DFT results

Ag<sub>2</sub>MnF<sub>5</sub> [C2/c] by r²SCAN+U -> bulk modulus 58 GPa
Y<sub>3</sub>Ti<sub>3</sub>Rh<sub>9</sub>Si<sub>2</sub> [P-62m] by r²SCAN -> bulk modulus 174 GPa